Simulation summary

According to AM05, CaF2 (Pnnm) (remark: doubtful: it includes the strain energy of another functional's geometry) has an energy relative to the fluorite structure of 44.40 meV/atom.